DFT results

- Ag (space group R-3m), (0001) surface, 7.3 Å film: SCC-DFTB (tight binding) surface energy 1.12 J m⁻² [expt.: Ag (Fm-3m): mean surface energy 1.14 J/m²]
- GeSnTe$_2$(010) surface (space group Cm), 8.5 Å film: LDA geometric slab thickness excluding atomic radii 6.595 angstrom, minimum interatomic distance 2.752 angstrom
- AsCoINi (space group P3m1), nanosheet, 4 layers: rev-vdW-DF2 (remark: doubtful) work function Φ 3.90 eV
- NiAlF5 (space group C2/m), Ge substituting for Al, 1 in 4: HSEsol (remark: doubtful) calculated largest gap near E$_F$ 3.063 eV